## Rb2ThF6 (space group P-62m), Y on Th's site
r2SCAN with HSE06 band edges results
remark: further charges may be stable
PL FWHM (300 K, electron capture, initial charge 0): 0.98 eV